Simulation summary

The reaction [C6H6N]* + GaMe3 → Me* + [C6H6N]GaMe2 (GaMe3 = trimethylgallium) at a full inhibitor layer of aniline (bound by aniline + OH* → C6H6N* + H2O; 4.2 per nm²), less one molecule per cell, on a-HfO2 (6.7 OH/nm²) (A = 1.19 nm² per cell) was studied in HSE06-D3(BJ)//r2SCAN+rVV10 (remark: not checked against measurements; one patch of a glass that a learned potential made), where its ΔE, separated reactants → separated products equals 1.03 eV.